Calculated properties

Within RPBE//r²SCAN+rVV10, the reaction Ru(chd)(CO)2* + H2 → Ru(chd)(CO)2(H2) (which leaves the surface) on TiN(111), with a full layer of O in the places of the next N, and H on one O in three, carrying the product of Ru(chd)(CO)3 → Ru(chd)(CO)2* + CO (0.93 nm² cell) (remark: not checked against measurements) is found to have an activation barrier from the adsorbed state of 0.19 eV, a ΔE‡ relative to the separated reactants of 0.19 eV, an energy change of reaction from isolated reactants to adsorbed products of -0.45 eV, an overall reaction energy, separated reactants to separated products of -0.67 eV and an energy of desorption of the volatile product of -0.22 eV.
The reaction MoOCl(μ-O)* + H2 → MoHO(μ-O)* + HCl on Si(100)-(2×1), with one H on each dimer atom, carrying the product of Si-H* + MoO2Cl2 → Si-MoO2Cl* + HCl (with one of its O inserted into a bond of the surface) (1.18 nm² cell) was studied in rev-vdW-DF2//r²SCAN+rVV10 (remark: not checked against measurements; a barrierless path may exist; a lower path may exist; a spin crossing wasn't calculated; the precursor's own reaction is doubtful), where its activation barrier from the adsorbed state equals 1.38 eV.
Within optB88-vdW//r²SCAN+rVV10, the reaction O-H* + AlH3(NMe3) → O-AlH2(NMe3)* + H2 (AlH3(NMe3) = trihydrido(trimethylamine)aluminium) on amorphous SiO2 with 4.1 OH per nm² (1.45 nm² cell) (remark: r2SCAN+rVV10 missed its lab check on barriers; one patch of a glass that a learned potential made; the slab has a lower form) is found to have an activation barrier from the adsorbed state of 0.47 eV and a ΔE‡ relative to the separated reactants of -0.90 eV.
Within rev-vdW-DF2//r²SCAN+rVV10, the reaction O-H* + InCp → O-In* + CpH (InCp = (cyclopentadienyl)indium) on amorphous HfO2 with 6.7 OH per nm² (1.19 nm² cell) (remark: r2SCAN+rVV10 missed its lab check on barriers; one patch of a glass that a learned potential made) is found to have an activation barrier from the adsorbed state of 0.71 eV and a ΔE‡ relative to the separated reactants of 0.00 eV.
The reaction N-H* + Cu(dmap)2 → N-Cu(dmap)* + Hdmap (Cu(dmap)2 = bis(1-dimethylamino-2-propoxo)copper) on amorphous Si3N4, surface groups: 4.3 NH2/nm² + 4.3 NH/nm² (2.33 nm² cell) was studied in ωB97M-V//r²SCAN+rVV10 (remark: r2SCAN+rVV10 missed its lab check on barriers; its edge-sharing tetrahedra may be unusually reactive; one patch of a glass that a learned potential made; the slab has a lower form), where its activation barrier from the adsorbed state equals 0.73 eV and its ΔE‡ relative to the separated reactants equals -0.71 eV.
Within optB88-vdW//r²SCAN+rVV10, the reaction Ru(EtCp)* + H2 → RuH(EtCp)* + H* (with that H on an atom that held the fragment) on amorphous WO3 with 4.1 OH per nm² (a model of tungsten's native oxide), carrying the product of O-H* + Ru(EtCp)(dmpd) → O-Ru(EtCp)* + Hdmpd (1.46 nm² cell) (remark: not checked against measurements; one patch of a glass that a learned potential made; the adsorbed and transition states count from slightly different forms of the surface; the precursor's own reaction is doubtful; the reference surface relaxed to a lower form) is found to have an activation barrier from the adsorbed state of 1.26 eV.
Within rev-vdW-DF2//r²SCAN+rVV10, the reaction [C6H5FN]* + MoCl5 → Cl* + [C6H5FN]MoCl4* at a full inhibitor layer of FC6H4NH2 (bound by FC6H4NH2 → C6H5NF* + ½ H2; 2.7 per nm²) on bare tungsten(110) (1.48 nm² cell) (remark: not checked against measurements; from a constrained structure, not a true saddle; the adsorbed precursor is ionized, so this holds only at about one per cell) is found to have an activation barrier from the adsorbed state of 1.00 eV.
Within rev-vdW-DF2//r²SCAN+rVV10, the reaction Ti(NMe2)4 → Ti(NMe2)3* + NMe2* (Ti(NMe2)4 = tetrakis(dimethylamido)titanium) on amorphous-like RuO2 layer on Ru(0001) with 3.8 surface OH per nm² (modelling Ru's native oxide) (1.57 nm² cell) (remark: r2SCAN+rVV10 missed its lab check on barriers; includes a change of the surface's moments; includes a rearrangement of the surface; its electronic state is in doubt; one patch of a glass that a learned potential made; other bonds change too) is found to have an activation barrier from the adsorbed state of 1.56 eV.
Within rev-vdW-DF2//r²SCAN+rVV10, the reaction MoO2Cl2 → MoOCl2* + O* on c(2×2)-Cl phase on Cu(100), half a monolayer in the fourfold hollow sites (1.01 nm² cell) (remark: r2SCAN+rVV10 missed its lab check on barriers) is found to have an activation barrier from the adsorbed state of 2.19 eV and a ΔE‡ relative to the separated reactants of 1.84 eV.